Simulation summary

Experimentally, CoAs2 (Pnnm) has a density of 7.2 g/cm³ (safflorite, orthorhombic, mineral, specific gravity). According to r2SCAN, safflorite (CoAs2) (space group No. 58) has a density of 7.53 g/cm^3, a decomposition energy ΔE_d (compound minus competing phases) of 20 meV/atom, an atomisation energy per atom of 3.75 eV/atom and a DOS at E_F of 0.28 per eV per atom.